First-principles data

Q: What does SCAN give for FeAsSb in P2/m?
A: The density of states within about 0.4 eV of the Fermi level is 0.330 states/eV per atom.

Task: estimate the hybrid DFT (HSE06) result for Ga-site Zr in GaCr$_2$C MAX phase (doped with 25% zirconium).
Answer: density of states within about 0.4 eV of the Fermi level 0.389 states/eV per atom

Task: estimate the DFT (PBEsol) result for Y$_6$Si$_2$PTe$_3$ in C2/m, no. 12.
Answer: density of states within about 0.4 eV of the Fermi level 0.255 states/eV per atom

Task: estimate the GAM result for Nb substituting for Zr in HfZrMoZn in P4mm (1 in 8).
Answer: density of states within about 0.4 eV of the Fermi level 0.872 states/eV per atom

Task: estimate the hybrid DFT (HSE06) result for ordered In$_{0.75}$Ga$_{0.25}$Sb in C2, no. 5.
Answer: density of states within about 0.4 eV of the Fermi level 0.369 states/eV per atom

Q: What does DFT (PBEsol) give for Si-site Sn (9-fold site) in Rh$_6$BaSi$_4$ in P-6m2, no. 187 (doped with 8.33% tin)?
A: The density of states within about 0.4 eV of the Fermi level is 0.384 states/eV per atom.

Task: estimate the DFT (PBEsol) result for Y substituting for Sr in SrLa4 in I4/mmm (1 in 5).
Answer: density of states within about 0.4 eV of the Fermi level 1.571 states/eV per atom

Q: What does HSE12s give for a neutral N vacancy in Nb$_3$N$_2$ in R-3c, no. 167 (supercell of 40 atoms)?
A: The density of states within about 0.4 eV of the Fermi level is 0.358 states/eV per atom.

Task: estimate the r2SCAN+rVV10 result for the neutral Ni self-interstitial in Bi$_8$Ni$_3$Y$_4$ in P-4m2, no. 115 (supercell of 30 atoms).
Answer: density of states within about 0.4 eV of the Fermi level 0.541 states/eV per atom

Task: estimate the r2SCAN+rVV10 result for NiAs-type SnPt in P6$_3$/mmc, no. 194.
Answer: density of states within about 0.4 eV of the Fermi level 0.344 states/eV per atom

Q: What does DFT (r2SCAN) give for S-site P (next to 3 Ti) in MoTiS$_2$Se$_2$ in P3m1, no. 156 (1 out of 8)?
A: The density of states within about 0.4 eV of the Fermi level is 0.195 states/eV per atom.

Task: estimate the BEEF-vdW result for Al$_4$Ga$_3$MgSr$_2$ in C222, no. 21.
Answer: density of states within about 0.4 eV of the Fermi level 0.282 states/eV per atom